Computed values

| Compound | Space group | Method | net magnetization [μB/atom] |
|---|---|---|---|
| cubic Ce3Pt3Sb4 | I-43d, No. 220 | r²SCAN | 0.0 |